First-principles data

Crystal & Space group & System & Functional & Result \\
\hline
hexagonal aluminum nitride (AlN) & P6$_{3}$mc, no. 186 & P on N's site at the threading mixed (a+c) dislocation, Burgers vector 1/3⟨11-23⟩, line along [0001], glide plane (1-100), lowest core structure found, one defect per 10.0 Å of line & r2SCAN meta-GGA & nearest-neighbor distance of P at the dislocation core, charge state 0 2.29 Å; q_Löwdin(P) at the dislocation core, defect charge q = 0 -0.45 e; separation between the most favourable binding site and the centre of the dislocation core in charge state 0 3.7 Å; percentage excess in Voronoi volume, in the pristine core, at its preferred site in charge state 0 17.2 % \\
cubic Ag & Fm$\bar{3}$m, no. 225 & P on Ag's site at the 1/2⟨110⟩ edge dislocation, Burgers vector 1/2⟨110⟩, line along ⟨112⟩, glide plane (111), one defect per 9.9 Å of line & GGA-PBEsol & distance between P and its closest neighboring atom in the bulk 2.84 Å; Löwdin partial charge of P in bulk material -0.86 e \\